Computed values

amorphous Ta50Si20N30; r2SCAN (remark: not checked against measurements; a learned potential made the glass; so fast a quench may leave fewer than a real film has); mean number of N neighbors of a Si atom (within 2.2 Å) 0.1